{"compound": "RuRhNi₂Cu₈", "space_group": "I4/mmm", "method": "PBEsol", "remark": "doubtful", "net spin moment [μB/atom]": 0.08}
{"compound": "Mg₂GeS₄", "space_group": "Fd3̄m", "method": "SevenNet-0 (machine-learned potential)", "polycrystalline longitudinal elastic wave velocity vl [km/s]": 6.011, "transverse sound velocity vt of the polycrystalline aggregate [km/s]": 3.099, "Debye characteristic temperature from elastic data [K]": 380.5}
{"compound": "ZrMo₂SiC₄", "space_group": "P3m1", "system": "-0.5% (112̄0) biaxial strain", "method": "PBEsol", "DOS within ~0.2 eV of EF [states/eV per atom]": 0.338, "E(ε) − E(0) [meV per atom]": 0.582, "average of the two in-plane principal stresses (tension taken as positive) [GPa]": -1.401}
{"compound": "VMn₂Sn", "space_group": "P4/mmm", "method": "SevenNet-0 (machine-learned potential)", "second-order elastic constant C44 [GPa]": 82.01, "Poisson's ratio (Voigt–Reuss–Hill average)": 0.300, "polycrystalline longitudinal elastic wave velocity vl [km/s]": 4.856, "transverse sound velocity vt of the polycrystalline aggregate [km/s]": 2.594, "Debye characteristic temperature from elastic data [K]": 355.5}
{"compound": "NaHSe (sodium hydrogen selenide)", "space_group": "P4mm", "method": "r²SCAN+D3(BJ)", "strong-absorption onset (α = 10 μm⁻¹) [eV]": 4.331, "power reflection coefficient at 589 nm [%]": 8.808, "refractive index at 589 nm": 1.844, "k at 589 nm": 0.000, "refractive index at 193 nm": 2.302, "k at 193 nm": 0.982}
{"compound": "CaRhBr₆", "space_group": "R3̄", "method": "optPBE-vdW", "remark": "doubtful: it includes the strain energy of another functional's geometry", "formation energy [eV per atom]": -1.19}
{"compound": "HgGeS", "space_group": "C2/m", "system": "on the lattice of HgGeSe", "method": "AM05", "calculated minimum direct band gap [eV]": 1.010}
{"compound": "K2IrCl2Br4", "space_group": "I4/mmm", "method": "r2SCAN", "net spin moment [μB/atom]": 0.11}
{"compound": "TaWMoS₆", "space_group": "Cm", "system": "-1% (001) biaxial strain", "method": "LDA", "calculated energy band gap [eV]": 0.00}
{"compound": "BaDyO6I", "space_group": "P312", "method": "r²SCAN+SOC", "net spin moment [μB/atom]": 0.55}
{"compound": "MgSb₄Te₇", "space_group": "P3̄m1", "method": "HSE06", "remark": "doubtful: it includes the strain energy of another functional's geometry", "formation energy [eV per atom]": -0.26}
{"compound": "ZrNiAs", "space_group": "Cmcm", "system": "-1.6% biaxial strain in the (001) plane", "method": "r²SCAN+D3(BJ)", "lattice parameter along the a axis [Å]": 3.556, "b [Å]": 13.79, "lattice parameter c [Å]": 4.024, "mass density [g/cm^3]": 7.566, "average nearest-neighbour interatomic distance [Å]": 2.363, "shortest center-to-vertex distance in the As coordination polyhedron [Å]": 2.204}
{"compound": "Al₂SiO₅", "space_group": "Pnnm", "measured": "formation enthalpy = -2590 kJ/mol (andalusite, 298 K)", "method": "PBEsol", "formation energy [eV per atom]": -3.05}
{"compound": "tetragonal perovskite potassium niobate", "system": "sheared by +3.6% between the [110] and [001] axes", "method": "HSE06", "remark": "doubtful", "hole effective mass (harmonic mean over directions) [m_0]": 1.423}
{"compound": "SnSi₄", "space_group": "I4̄m2", "system": "-1% (001) biaxial strain", "method": "HSE06", "calculated minimum direct band gap [eV]": 0.872}
{"compound": "Cr3Co", "space_group": "Pm-3n", "method": "MEAM (force field)", "atomic volume [Å³/atom]": 12.2}